First-principles data

TaSi₂ [P6₂22], Cr dissolved, chemical potentials bounded by the elemental phases or spontaneous vacancy formation, competing compounds not considered by PBEsol on r2SCAN geometries (remark: the same calculation in r2SCAN missed its lab check; this route is in doubt) → equilibrium activation energy of diffusion by Ta vacancies, from its most stable site (Ta-rich) 9.03 eV, equilibrium activation energy of diffusion by Ta vacancies, from its most stable site (Si-rich) 7.29 eV